compound & symmetry & system & method & remark & largest shift of a host atom [Å] \\
\hline
Al$_{2}$SbAs & P$\bar{4}$m2 & neutral interstitial Li atom, 32-atom simulation cell & PBE & - & 0.119 \\
Sn$_{2}$CdMgO$_{6}$ & R3 & neutral O self-interstitial, 40-atom simulation cell & PBE & - & 0.784 \\
CrMo$_{2}$N$_{3}$ & P$\bar{6}$m2 & neutral N self-interstitial, 24-atom simulation cell & PBEsol & doubtful & 0.345 \\
graphite (C) & P63/mmc & neutral Li interstitial, 48-atom cell & rVV10 & - & 0.724 \\
scandium mononitride & Fm$\bar{3}$m & neutral N self-interstitial, 32-atom simulation cell & LDA & - & 0.593 \\
AlScN$_{2}$ & R$\bar{3}$m & neutral interstitial O atom, 28-atom simulation cell & PBE & - & 0.478 \\
Rb3NaMg4F12 & Im-3m & neutral H interstitial, 40-atom cell & PBE & - & 0.725 \\
Si$_{7}$Ge$_{6}$Sn & Cm & neutral interstitial H atom, 42-atom simulation cell & PBEsol & - & 0.372 \\
InSc$_{3}$N$_{4}$ & I4/mmm & neutral N self-interstitial, 32-atom simulation cell & PBE & - & 0.602 \\
WHfO$_{4}$ & P4/mmm & neutral interstitial Cu atom, 24-atom simulation cell & PBE & - & 0.163 \\
hexagonal zinc(II) selenide & - & neutral interstitial H atom, 36-atom simulation cell & PBEsol & - & 0.190 \\
Zr$_{2}$Hf$_{2}$C$_{3}$N & R$\bar{3}$m & neutral C self-interstitial, 32-atom simulation cell & PBEsol & - & 0.612 \\
MoP & Amm2 & neutral P interstitial, under +2% of biaxial strain in the (10-10) plane, 32-atom cell & PBE & - & 0.346 \\
AlGaO$_{3}$ & R32 & neutral interstitial H atom, 40-atom simulation cell & r²SCAN & - & 0.236 \\
cubic Ag2O & Pn-3m & neutral Li interstitial, 24-atom cell & PBEsol & - & 1.045 \\
Sn$_{8}$AuPd & C2 & neutral interstitial H atom, 30-atom simulation cell & PBE & - & 0.383 \\
spinel cadmium aluminum selenide & - & neutral Cd self-interstitial, 28-atom simulation cell & PBE & - & 1.840 \\
TiAl4 & Immm & neutral H interstitial, 35-atom cell & PBE & - & 0.103 \\
InPS4 & I-4 & neutral S interstitial, 30-atom cell & LDA & - & 0.562 \\
IrPtPd2Si4 & Pm & neutral O interstitial, 32-atom cell & r²SCAN & - & 0.517 \\
AlInBN$_{3}$ & Cm & neutral missing N atom (site 5 of 6), 36-atom simulation cell & PBEsol & - & 0.211 \\
copper(I) chromite & C2/m & neutral O self-interstitial, 32-atom simulation cell & PBEsol & - & 0.221 \\
Ta$_{2}$HfMgO$_{8}$ & C2 & neutral Hf self-interstitial, 24-atom simulation cell & PBE & - & 0.401 \\
Ni$_{3}$RuSi$_{8}$ & Cmmm & neutral Ni self-interstitial, 24-atom simulation cell & PBE & - & 0.136 \\
GaIn$_{4}$P$_{5}$ & Cm & neutral In self-interstitial, 30-atom simulation cell & r²SCAN & - & 1.205 \\
In$_{6}$As$_{5}$Sb & P3m1 & neutral interstitial Li atom, 36-atom simulation cell & PBEsol & - & 0.143 \\
AlGaCu$_{2}$Se$_{4}$ & I$\bar{4}$ & neutral Se self-interstitial, 40-atom simulation cell & LDA & - & 1.298 \\
B1 manganese monoxide & - & neutral O self-interstitial, 32-atom simulation cell & PBEsol & not the ground state & 0.526 \\
wurtzite MgO & P63mc & neutral O interstitial, 36-atom cell & PBEsol & - & 0.772 \\
willemite-II trisilicon tetranitride & - & neutral N self-interstitial, 28-atom simulation cell & PBE & - & 0.713 \\
LiBO2 & I-42d & neutral H interstitial, 32-atom cell & PBEsol & - & 0.192 \\
Zr$_{3}$HfO$_{8}$ & I$\bar{4}$2m & neutral O self-interstitial, 24-atom simulation cell & PBEsol & - & 0.895 \\